Simulation summary

## dissociation of adsorbed Ir(C2H4) into Ir* and C2H4* on Ir(100)
optB88-vdW//rev-vdW-DF2 results
remark: the same calculation in rev-vdW-DF2 missed its lab check; an earlier saddle may be higher
transition-state energy relative to the adsorbed reactant: 0.69 eV